compound	theory	remark	result
amorphous Zr56Hf44 oxynitride with 50% N	r2SCAN with HSE06's shift	a learned potential made the glass	calculated Tauc gap 2.96 eV; refractive index (633 nm) 2.553
amorphous Hf0.72Si0.28O2	r2SCAN with HSE06's shift	a learned potential made the glass	calculated Tauc gap 5.71 eV; refractive index (633 nm) 1.932
amorphous Hf0.78Zr0.12Si0.1O2	r2SCAN with HSE06's shift	a learned potential made the glass	calculated Tauc gap 5.54 eV; refractive index (633 nm) 2.040
amorphous Zr0.42Hf0.25Ti0.25Ta0.08O2.04	r2SCAN with HSE06's shift	a learned potential made the glass	calculated Tauc gap 4.36 eV; refractive index (633 nm) 2.187
amorphous YHfOxNy (Y:Hf = 60:40, O:N = 67:33)	r2SCAN with HSE06's shift	a learned potential made the glass	calculated Tauc gap 3.57 eV; refractive index (633 nm) 2.258
amorphous Al0.56Zr0.25Hf0.19O1.72	r2SCAN with HSE06's shift	a learned potential made the glass	calculated Tauc gap 5.62 eV; refractive index (633 nm) 1.898
amorphous Si0.77Al0.18Ba0.05O1.86	r2SCAN with HSE06's shift	a learned potential made the glass	calculated Tauc gap 6.87 eV; refractive index (633 nm) 1.503
amorphous La0.64Zr0.36O1.68	r2SCAN with HSE06's shift	a learned potential made the glass	calculated Tauc gap 5.11 eV; refractive index (633 nm) 2.103
amorphous Si42Ge27Te31	r2SCAN with HSE06's shift	a learned potential made the glass; this method failed a lab check: Tauc gap, between like materials	calculated Tauc gap 0.632 eV
amorphous Ge0.26Si0.26Se0.48	r2SCAN with HSE06's shift	a learned potential made the glass; this method failed a lab check: Tauc gap, between like materials	calculated Tauc gap 1.42 eV
amorphous As0.06Sb0.17Te0.4Se0.37	r2SCAN with HSE06's shift	a learned potential made the glass; this method failed a lab check: Tauc gap, between like materials	calculated Tauc gap 0.773 eV
amorphous Ta53La38Ti9 oxide	r2SCAN with HSE06's shift	a learned potential made the glass	calculated Tauc gap 4.73 eV; refractive index (633 nm) 2.085
amorphous Ge44Se38Te18	r2SCAN with HSE06's shift	a learned potential made the glass; this method failed a lab check: Tauc gap, between like materials	calculated Tauc gap 0.800 eV
amorphous Si0.81Li0.12B0.07O1.785	r2SCAN with HSE06's shift	a learned potential made the glass	calculated Tauc gap 7.46 eV; refractive index (633 nm) 1.485
amorphous Ga–Ge–Te (30 at.% Ga, 20 at.% Ge and 50 at.% Te)	r2SCAN with HSE06's shift	a learned potential made the glass; this method failed a lab check: Tauc gap, between like materials	calculated Tauc gap 0.706 eV
amorphous SiBBaOxNy (Si:B:Ba = 64:28:8, O:N = 65:35)	r2SCAN with HSE06's shift	a learned potential made the glass	calculated Tauc gap 5.31 eV; refractive index (633 nm) 1.663
amorphous ZrHfOxNy (Zr:Hf = 58:42, O:N = 70:30)	r2SCAN with HSE06's shift	a learned potential made the glass	calculated Tauc gap 3.50 eV; refractive index (633 nm) 2.405
amorphous Sb0.33Se0.67	r2SCAN with HSE06's shift	a learned potential made the glass; this method failed a lab check: Tauc gap, between like materials	calculated Tauc gap 1.28 eV
amorphous Zr0.64Si0.2Hf0.16O2	r2SCAN with HSE06's shift	a learned potential made the glass	calculated Tauc gap 5.32 eV; refractive index (633 nm) 2.037
amorphous Ge26As18Se56	r2SCAN with HSE06's shift	a learned potential made the glass; this method failed a lab check: Tauc gap, between like materials	calculated Tauc gap 1.53 eV
amorphous HfZrMgOxNy (Hf:Zr:Mg = 80:11:9, O:N = 65:35)	r2SCAN with HSE06's shift	a learned potential made the glass	calculated Tauc gap 3.49 eV; refractive index (633 nm) 2.345
amorphous Ge–Si–Se (10 at.% Ge, 50 at.% Si and 40 at.% Se)	r2SCAN with HSE06's shift	a learned potential made the glass; this method failed a lab check: Tauc gap, between like materials	calculated Tauc gap 1.50 eV
amorphous Al0.62Si0.32Zr0.06O1.69	r2SCAN with HSE06's shift	a learned potential made the glass	calculated Tauc gap 5.92 eV; refractive index (633 nm) 1.634
amorphous As0.39Sb0.28Se0.33	r2SCAN with HSE06's shift	a learned potential made the glass; this method failed a lab check: Tauc gap, between like materials	calculated Tauc gap 0.903 eV
amorphous Hf49Ti30Al21 oxide	r2SCAN with HSE06's shift	a learned potential made the glass	calculated Tauc gap 4.33 eV; refractive index (633 nm) 2.117
amorphous Hf0.64Zr0.31Ta0.05O2.025	r2SCAN with HSE06's shift	a learned potential made the glass	calculated Tauc gap 5.30 eV; refractive index (633 nm) 2.126
amorphous Si0.63Mg0.24B0.13O1.695	r2SCAN with HSE06's shift	a learned potential made the glass	calculated Tauc gap 6.49 eV; refractive index (633 nm) 1.507
amorphous Ge0.63Zr0.3Bi0.07O1.965	r2SCAN with HSE06's shift	a learned potential made the glass	calculated Tauc gap 4.80 eV; refractive index (633 nm) 1.891
amorphous Al95Ti5 oxide	r2SCAN with HSE06's shift	a learned potential made the glass	calculated Tauc gap 4.37 eV; refractive index (633 nm) 1.712
amorphous La0.64Sr0.36O1.32	r2SCAN with HSE06's shift	a learned potential made the glass	calculated Tauc gap 4.40 eV; refractive index (633 nm) 1.978
amorphous Bi0.46W0.4Te0.14O2.17	r2SCAN with HSE06's shift	a learned potential made the glass	calculated Tauc gap 3.70 eV; refractive index (633 nm) 2.116
amorphous Ta45Hf33Al22 oxide	r2SCAN with HSE06's shift	a learned potential made the glass	calculated Tauc gap 4.86 eV; refractive index (633 nm) 2.014